## (111) surface of copper covered by one quarter of a monolayer of nitrogen
r²SCAN+rVV10 results
remark: the added element's arrangement is assumed
mean d-band energy of surface-layer Cu relative to the Fermi energy: -2.98 eV